1. low-density non-crystalline InGaZnO$_4$ (mass density 4.75 g/cm³), Ga atom (bonded to 4 O; 3.36 Å from the defect) at an O vacancy (charge 0; the missing O was bonded to 2 In and 1 Ga; nearest metals Ga at 1.6 Å, In at 1.8 Å, In at 2.4 Å, Ga at 3.4 Å and In at 3.6 Å): r²SCAN (remark: not checked against measurements; a learned potential made the glass; with the core hole its sign may differ) Ga 1s XPS binding energy shift (initial-state approximation) referenced to the mean of all Ga sites in the defect-free film -0.28 eV, initial-state chemical shift of the Ga 1s XPS binding energy from the same atom's defect-free value -0.10 eV
2. amorphous SiO2 with 4.1 OH per nm², reaction O-[C4H12NSi]* + Hf(NMe2)4 → O-Hf(NMe2)3* + [C4H12NSi]NMe2 (Hf(NMe2)4 = tetrakis(dimethylamido)hafnium) at a full inhibitor layer of bis(dimethylamino)dimethylsilane (bound by SiMe2(NMe2)2 + H* → SiC4H12N* + C2H7N; 2.1 per nm²), 1.45 nm² cell: r2SCAN+rVV10 (remark: one patch of a glass that a learned potential made; the slab has a lower form) Bader partial charge on the reacting O atom in the transition-state structure -1.68 e, Bader partial charge on the reacting Si atom in the transition-state structure 3.04 e, Bader partial charge on the reacting Hf atom in the transition-state structure 2.44 e, Bader partial charge on the reacting N atom in the transition-state structure -1.25 e